| formula | symmetry | system | method | result |
|---|---|---|---|---|
| In4SeS3 | Pm | +1.2% shear strain between [001] and [010] | HSE03 | calculated lowest direct bandgap 1.990 eV |
| Ge$_{2}$ZrSiO$_{6}$ | Pmm2 | - | HSE06 hybrid DFT | calculated band gap 2.7 eV |